surface reaction HCOOH(ads) → CHOH(ads) + O(ads) on Ru(10-15) precovered with 1.8 ethylcyclopentadienyl groups per nm², 1.69 nm² surface supercell
functional: r²SCAN+rVV10//rev-vdW-DF2
remark: the same calculation in rev-vdW-DF2 missed its lab check on clean surfaces' barriers; an adsorbed state may be short-lived
activation barrier from the adsorbed reactant: 0.93 eV

HCOOH* → COOH* + H* on Rh(111) with 2.5 Me-amd per nm², 1.57 nm² cell, Me-amd: N,N'-dimethylacetamidinate
functional: rev-vdW-DF2
remark: this method missed its lab check on clean surfaces' barriers; the barrier may be too high, as the path starts above the reactants' lowest state
activation barrier from the adsorbed reactant: 0.40 eV
reverse activation barrier from the separately adsorbed products: 1.11 eV

the reaction AlH(acac)* → AlH* + acac* on Al/Ru-terminated RuAl(110), acac: acetylacetonate
functional: optB88-vdW//rev-vdW-DF2
remark: the same calculation in rev-vdW-DF2 missed its lab check; DFT didn't follow the whole path
activation barrier from the adsorbed reactant: 1.58 eV

the reaction Al(dmap)(CH3)2* → Al(CH3)2* + dmap* on Al/Cu-terminated θ-CuAl2(101), dmap: 1-dimethylamino-2-propoxide
functional: r²SCAN+rVV10//rev-vdW-DF2
remark: the same calculation in rev-vdW-DF2 missed its lab check; DFT didn't follow the whole path
activation barrier from the adsorbed reactant: 0.92 eV
energy of the transition state relative to the gas-phase reactant: -0.76 eV

surface reaction Ir(hfac)(CO)2* -> Ir(hfac)(CO)* + CO* over the (211) facet of Ir precovered with 2.2 Si per nm², 1.82 nm² cell, hfac: hexafluoroacetylacetonate
functional: r²SCAN+rVV10//rev-vdW-DF2
remark: the same calculation in rev-vdW-DF2 missed its lab check on clean surfaces' barriers; the top lies below the separated reactants or products
activation barrier from the adsorbed reactant: -0.07 eV
energy of the transition state relative to the gas-phase reactant: -4.24 eV

MoOF4* → MoF4* + O* on Mo(110) precovered with 10.7 Si/nm², 1.12 nm² surface supercell
functional: r²SCAN+rVV10//rev-vdW-DF2
remark: the same calculation in rev-vdW-DF2 missed its lab check on clean surfaces' barriers; the path may rise further; only an estimate, as no saddle converged; further bonds break past the saddle
activation barrier from the adsorbed reactant: 0.30 eV
energy of the transition state relative to the gas-phase reactant: -0.91 eV

the reaction Al(C2H5)I2* → AlI2* + C2H5* on Al/Cu-terminated η2-CuAl(001) (axes b < c < a)
functional: r²SCAN+rVV10//rev-vdW-DF2
remark: the same calculation in rev-vdW-DF2 missed its lab check
activation barrier from the adsorbed reactant: 0.57 eV
energy of the transition state relative to the gas-phase reactant: -1.86 eV

the reaction SiBrI3* → SiI3* + Br* on Si-terminated C49-TiSi2(021) (axes a < c < b)
functional: RPBE//rev-vdW-DF2
remark: a lower path, on which other bonds change too, may exist; further bonds break past the saddle; the reactant is unbound in this method, so this means little
activation barrier from the adsorbed reactant: 0.61 eV

reaction HiPr-amd* → iPr-amd* + H* on Al-terminated Ni2Al3(10-11), HiPr-amd: N,N'-diisopropylacetamidine, iPr-amd: N,N'-diisopropylacetamidinate
functional: optB88-vdW//rev-vdW-DF2
remark: the same calculation in rev-vdW-DF2 missed its lab check
activation barrier from the adsorbed reactant: 1.03 eV
energy of the transition state relative to the gas-phase reactant: -1.39 eV

elementary step Si3H8(ads) → SiH3SiH2SiH2(ads) + H(ads) on CH2CHCH2-precovered (2.9 nm⁻²) δ-Ni2Si(100) with Ni termination, indexed in the b < a < c setting, 1.05 nm² surface supercell
functional: optB88-vdW//rev-vdW-DF2
remark: the same calculation in rev-vdW-DF2 missed its lab check on clean surfaces' barriers; the layer rearranges into a higher form than its reference, and a lower one may exist; an adsorbate has partly split; it may split as it lands
activation barrier from the adsorbed reactant: 0.38 eV

the reaction Ni(EtCp)2* → Ni(cyclo[C(CHCH3)CHCHCHCH])(EtCp)* + H* on Ni/Si-terminated NiSi(111) precovered with 2.6 Si per nm², 1.54 nm² cell
functional: optB88-vdW//rev-vdW-DF2
remark: the same calculation in rev-vdW-DF2 missed its lab check on clean surfaces' barriers
activation barrier from the adsorbed reactant: 1.05 eV
energy of the transition state relative to the gas-phase reactant: -0.87 eV

SiI3OH(ads) → SiI3(ads) + OH(ads) on hexagonal MoSi2(10-11) (Si termination)
functional: rev-vdW-DF2
remark: this method missed its lab check; the surface itself rearranges
activation barrier from the adsorbed reactant: 0.77 eV
energy of the transition state relative to the gas-phase reactant: -0.05 eV

reaction Hf(CH3O)(MeCp)2* → Hf(CH3O)(MeCp)* + (MeCp)* on Hf/N-terminated HfN(100)
functional: RPBE//rev-vdW-DF2
remark: only an estimate, as no saddle converged
activation barrier from the adsorbed reactant: 0.26 eV